Compound, Symmetry, System, Functional, Lattice constant a [Å], Lattice constant b [Å], Lattice constant c [Å], Density [g/cm³], Mean distance to the nearest neighbour [Å], Shortest distance from Ga to its first shell of neighbours [Å]
Ga3As2Sb, Imm2, +1.5% biaxial strain in the (001) plane, DFT-PBEsol, 4.175, 12.51, 5.726, 5.339, 2.492, 2.467